DFT results

Q: What does HSE06 give for the Si_Ga-Vac_Ga associate in ZB gallium(III) arsenide (charge 0, spin 1, about C1 symmetry, nucleus: As with 3 Ga at 2.43 to 2.46 Å, 3.66 Å from the atom with the most spin) (remark: the ground state is unsure; rough, as it's sensitive to the k-mesh; the isotropic part lacks core polarization; in a test radical the isotropic part was over 25% off the all-electron value)?
A: The ⁷⁵As hyperfine principal component A_1 (ordered by increasing magnitude) is 134 MHz, the intermediate-magnitude principal value of the ⁷⁵As hyperfine tensor is 136 MHz and the ⁷⁵As principal hyperfine coupling constant of largest magnitude is 177 MHz.